First-principles data

As measured, Li2HgSnSe4 (Pmn21) has a density of 5.219 g/cm³ (single crystal, calculated from X-ray cell).
Q: What does DFT-r2SCAN give for Li2HgSnSe4 [I-42m]?
A: The ρ is 5.14 g/cm3, the signed distance to the hull of all other phases (positive above) is -15 meV per atom and the atomization energy per atom is 2.93 eV atom⁻¹.

Q: What does r²SCAN+rVV10 give for NaCrTiS4 [Pm]?
A: The theoretical VBM–CBM gap is 0.58 eV.

Q: What does DFT-r2SCAN give for Cs2BaSnTe4 [I-42m]?
A: The electronic contribution to the dielectric constant from r2SCAN is 5.64.

In the lab, MnFeO3 (bixbyite, Ia-3) shows a density of 4.945 g/cm³.
Task: estimate the r²SCAN+U result for MnFeO3 [P-1].
Answer: ρ 5.17 g/cm3 and signed distance to the hull of all other phases (positive above) 20 meV per atom